Crystal & Symmetry & Method & Calculated VBM–CBM gap [eV] \\
\hline
CuN3Si2 & Imm2 & HSE06 & 3.12 \\
AlNb2Ta & P42/mmc & r2SCAN & 0.00 \\